Calculated properties

monoclinic Ag2HgSiSe3Te in No. 8, under biaxial strain of +0.75% in the (001) plane by DFT-PBEsol (remark: without LO-TO splitting) → highest zone-center phonon 387 cm-1